First-principles data

Task: estimate the HSE06 + SOC result for negative charge carriers (e⁻) in indium titanate (In₂TiO₅) (space group Pnma, no. 62).
Answer: Seebeck coefficient (1e+18 cm⁻³ doping, 900 K) -492 uV/K, Seebeck coefficient (1e+19 cm⁻³ doping, 900 K) -297 uV/K and Seebeck coefficient (1e+20 cm⁻³ doping, 900 K) -124 uV/K

Q: What does r²SCAN + SOC give for negative charge carriers (e⁻) in lanthanum silver oxysulfide (LaAgOS) (space group P4/nmm, no. 129)?
A: The Seebeck coefficient (1e+18 cm⁻³ doping, 900 K) is -524 uV/K, the Seebeck coefficient (1e+19 cm⁻³ doping, 900 K) is -328 uV/K, the Seebeck coefficient (1e+20 cm⁻³ doping, 900 K) is -151 uV/K and the Seebeck coefficient (1e+21 cm⁻³ doping, 900 K) is -36 uV/K.

Q: What does r²SCAN + SOC give for free holes in ordered Bi₂Se₁.₅S₁.₅ (space group Pmc2₁, no. 26) (remark: The undoped crystal's own electrons and holes change the coefficient by 10 μV/K or more up to 10¹⁹ per cm³ at 900 K, and the second set's often at heavier doping and lower temperature too. Those values hang on the gap, and on giving electrons and holes the same relaxation time. r2SCAN usually makes a gap too narrow. HSE06 gives these bands a gap of 1.11 eV)?
A: The Seebeck coefficient (1e+18 cm⁻³ doping, 900 K) is 83 uV/K, the Seebeck coefficient (1e+19 cm⁻³ doping, 900 K) is 484 uV/K, the Seebeck coefficient (1e+20 cm⁻³ doping, 900 K) is 313 uV/K and the Seebeck coefficient (1e+21 cm⁻³ doping, 900 K) is 153 uV/K.

Q: What does r²SCAN + SOC give for negative charge carriers (e⁻) in MgCu₂SiTe₄ (space group I4̄2m, no. 121) (remark: The undoped crystal's own electrons and holes change the coefficient by 10 μV/K or more up to 10¹⁸ per cm³ at 900 K, and the second set's often at heavier doping and lower temperature too. Those values hang on the gap, and on giving electrons and holes the same relaxation time. r2SCAN usually makes a gap too narrow. HSE06 gives these bands a gap of 1.37 eV)?
A: The Seebeck coefficient (1e+18 cm⁻³ doping, 900 K) is -467 uV/K, the Seebeck coefficient (1e+19 cm⁻³ doping, 900 K) is -436 uV/K, the Seebeck coefficient (1e+20 cm⁻³ doping, 900 K) is -253 uV/K and the Seebeck coefficient (1e+21 cm⁻³ doping, 900 K) is -115 uV/K.

Q: What does r²SCAN + SOC give for negative charge carriers (e⁻) in ordered Cs₀.₂₅Na₀.₇₅Li₃GeO₄ (space group I4/m, no. 87)?
A: The Seebeck coefficient (1e+18 cm⁻³ doping, 900 K) is -549 uV/K, the Seebeck coefficient (1e+19 cm⁻³ doping, 900 K) is -352 uV/K and the Seebeck coefficient (1e+20 cm⁻³ doping, 900 K) is -168 uV/K.

Task: estimate the r²SCAN + SOC result for negative charge carriers (e⁻) in orthorhombic cadmium diphosphide.
Answer: Seebeck coefficient (1e+18 cm⁻³ doping, 900 K) -689 uV/K, Seebeck coefficient (1e+19 cm⁻³ doping, 900 K) -491 uV/K, Seebeck coefficient (1e+20 cm⁻³ doping, 900 K) -295 uV/K and Seebeck coefficient (1e+21 cm⁻³ doping, 900 K) -117 uV/K

Task: estimate the r²SCAN + SOC result for electrons in hexagonal perovskite RbMgH3 (space group P63/mmc).
Answer: Seebeck coefficient (1e+18 cm⁻³ doping, 900 K) -520 uV/K, Seebeck coefficient (1e+19 cm⁻³ doping, 900 K) -323 uV/K and Seebeck coefficient (1e+20 cm⁻³ doping, 900 K) -142 uV/K

Task: estimate the HSE06 + SOC result for holes in LaP7 (space group P21/c).
Answer: Seebeck coefficient (1e+18 cm⁻³ doping, 900 K) 732 uV/K, Seebeck coefficient (1e+19 cm⁻³ doping, 900 K) 544 uV/K, Seebeck coefficient (1e+20 cm⁻³ doping, 900 K) 346 uV/K and Seebeck coefficient (1e+21 cm⁻³ doping, 900 K) 151 uV/K

Q: What does r²SCAN + SOC give for negative charge carriers (e⁻) in scandium vanadate (ScVO₄) (space group P2/c, no. 13)?
A: The Seebeck coefficient (1e+18 cm⁻³ doping, 900 K) is -845 uV/K, the Seebeck coefficient (1e+19 cm⁻³ doping, 900 K) is -646 uV/K, the Seebeck coefficient (1e+20 cm⁻³ doping, 900 K) is -448 uV/K and the Seebeck coefficient (1e+21 cm⁻³ doping, 900 K) is -250 uV/K.

Task: estimate the r²SCAN + SOC result for electrons in Ca4MgF10 (space group I4/m).
Answer: Seebeck coefficient (1e+18 cm⁻³ doping, 900 K) -563 uV/K, Seebeck coefficient (1e+19 cm⁻³ doping, 900 K) -366 uV/K and Seebeck coefficient (1e+20 cm⁻³ doping, 900 K) -179 uV/K

Q: What does HSE06 + SOC give for negative charge carriers (e⁻) in In₂SrSe₂S₂ (space group Cccm, no. 66)?
A: The Seebeck coefficient (1e+18 cm⁻³ doping, 900 K) is -591 uV/K, the Seebeck coefficient (1e+19 cm⁻³ doping, 900 K) is -398 uV/K, the Seebeck coefficient (1e+20 cm⁻³ doping, 900 K) is -228 uV/K and the Seebeck coefficient (1e+21 cm⁻³ doping, 900 K) is -90 uV/K.

Task: estimate the HSE06 + SOC result for holes in SrZnSbF (space group P4/nmm).
Answer: Seebeck coefficient (1e+18 cm⁻³ doping, 900 K) -61 uV/K, Seebeck coefficient (1e+19 cm⁻³ doping, 900 K) 143 uV/K, Seebeck coefficient (1e+20 cm⁻³ doping, 900 K) 249 uV/K and Seebeck coefficient (1e+21 cm⁻³ doping, 900 K) 102 uV/K